Calculated properties

| crystal | symmetry | system | theory | remark | result | experimental value |
|---|---|---|---|---|---|---|
| monoclinic BRbSe3 | P2_1/c | (010) face, 6.1 Å thick film | PBEsol | - | average nearest-neighbor distance ⟨dNN⟩ 2.310 Å; vertical distance between the film's topmost and bottommost nuclei 4.031 Å; shortest nearest-neighbor distance 2.038 Å | - |
| orthorhombic Al2AsIn2P3 | Cmm2 | - | PBE | - | bulk modulus B0 67 GPa | - |
| orthorhombic Cd3SeTe2 | Imm2 | (010) face, 20.2 Å thick film | r2SCAN | - | EA 4.3 eV | - |
| orthorhombic CoPW | Pnma | - | MACE-MPA-0 (machine-learned potential) | - | volume per atom 12 Å^3/atom | - |
| In3GaN3As | P3m1 | (11-20) surface, 7.1 Å film | PBEsol | - | EA 4.5 eV | - |
| rhombohedral GePbTe2Tl2 | R3m | 2D sheet, 1 ML | PBE+D3(BJ) | - | heat of formation 0.2 eV per atom | - |
| monoclinic Al3InO8Zn2 | Cm | neutral Al vacancy (site 2 of 3), 28-atom supercell | PBEsol | - | total spin moment ms of the cell 2.998 Bohr magnetons; largest local spin magnetic moment μ_spin 0.380 Bohr magnetons | - |
| hexagonal Ge2Pd6Si | P-6 | - | MACE-MPA-0 (machine-learned potential) | - | Hill shear modulus 41.82 GPa; Hill Young's modulus EH 114.6 GPa; highest zone-center phonon frequency of the computed cell 300.9 1/cm; Pd2Si–Pd2Ge mixing energy (P-62m endmembers as reference) 5.317 meV per atom | - |
| trigonal In2NP | P3m1 | (11-20) face, 7.8 Å thick film | HSE03 | - | ionization potential (IP) 5.5 eV | - |
| rhombohedral silver tin diselenide | R-3m | Ti atom occupying a Sn lattice site, x_Ti = 25% | r2SCAN | - | lattice constant a 4.007 Å; c 19.55 Å; ⟨d⟩ from the doped site to its 6 NNs 2.658 Å; ΔV_atom/V_atom -1.813 % | - |
| rhombohedral Al2AsP | R3m | (11-20) face, 9.9 Å thick film | PBEsol+D3(BJ) | - | ionization potential (IP) 5.4 eV | - |
| trigonal GaIn2S3Se | P3m1 | 2D sheet, N = 2 layers | r2SCAN+rVV10 | doubtful | workfunction 3.8 eV | - |
| monoclinic GeSSe5Sn2 | Cm | 2D sheet, N = 2 layers | r2SCAN+D3(BJ) | doubtful | ionization potential (IP) 6.3 eV | - |
| triclinic AsO14P3Si2 | P1 | - | HSE06 | - | computed energy band gap 5.8 eV | - |
| monoclinic sodium trivanadate | P2_1/m | neutral O self-interstitial, 48-atom supercell | PBEsol | - | largest atomic shift in the host crystal 0.715 Å | - |
| orthorhombic antimony triselenide | Pnma | 2D sheet, N = 2 layers | HSEsol | - | computed energy band gap 1.2 eV | bulk Sb2Se3 (orthorhombic, Pnma): band gap = 1.2 eV |
| orthorhombic B2CoNi | Pmn2_1 | - | PET-OMat-S (machine-learned potential) | without LO-TO splitting | top zone-centre optical mode 723 1/cm | - |
| sylvanite AgAuTe4 | - | neutral Te vacancy (3-fold site), 24-atom supercell | PBEsol | - | average outward displacement of the defect's nearest neighbors 0.119 Å; largest atomic shift in the host crystal 0.265 Å | - |
| orthorhombic C2TaW | Pmm2 | neutral Ta vacancy, supercell size: 32 atoms, reference: pure elements | PBE | - | energy of formation 4.9 eV | - |
| TiSiO4 | C2 | Hf substituting for Ti, 1 in 6 | HSE06 | - | computed largest spacing between adjacent energy levels near the Fermi level 5.733 eV; computed highest occupied to lowest unoccupied eigenvalue gap 5.733 eV | - |
| trigonal SeTe7W4 | P3m1 | Sb atom occupying a W lattice site (site 2 of 4), site fraction 1/12 | rVV10 | - | lattice constant a 3.622 Å; c 28.12 Å; ⟨d⟩ from the doped site to its 6 NNs 2.991 Å; ΔV_atom/V_atom 2.732 % | - |
| rhombohedral S5Se3Sn4 | R3m | Al atom occupying a Sn lattice site (next to 3 S and 3 Se), site fraction 1/8 | BLYP | doubtful: it includes the strain energy of another functional's geometry | substitution energy -1.3 eV | - |
| hexagonal aluminum monoxycarbide | P-6m2 | (11-20) face, 8.6 Å thick film | LDA | doubtful: it includes the strain energy of another functional's geometry | E_surf 1.5 J/m² | - |
| SnSi2Ge3 | P3m1 | - | PBEsol | - | C44 40.58 GPa | - |